Calculated properties

Crystal, Symmetry, Method, Formation energy [eV/atom], lab value
Na4AgSn4, I41/a, DFT (r2SCAN), -0.20, -
Co3H3Te2O12, P1, r2SCAN+rVV10, -1.15, -
SrY2O4, Pnma, DFT (r2SCAN), -3.63, -
Sr2CaRuO6, P21/c, DFT (r2SCAN), -2.41, -
ScW3Re2B4, Pmmm, DFT (r2SCAN), -0.42, -
potassium monoxide (K2O), Imma, hybrid DFT (HSE06), -0.82, "K2O (Fm-3m): formation enthalpy -361.5 kJ/mol, or -1.249 eV/atom (298 K)"
MoHg2P2S2, P3m1, r2SCAN+rVV10, -0.40, -
Mn2GeO5, P-1, r2SCAN+U+rVV10, -1.93, -
Nb2CBr2, P-3m1, rev-vdW-DF2, -0.83, -
Mg3NiS4, Pm-3m, r2SCANh, -1.42, -
copper disulfide (CuS2), R-3m, DFT (r2SCAN), -0.15, -
CrVMo2O6, R3, r2SCAN+U, -2.16, -
cesium tetrabromopalladate(II) (Cs2PdBr4), P4/mmm, r2SCAN+rVV10, -1.36, -
YAsS, P21/m, DFT (r2SCAN), -1.79, -
pyrochlore lanthanum dititanate, Fd-3m, DFT (r2SCAN), -3.58, -
SnF3, R-3, DFT-PBE, -2.41, -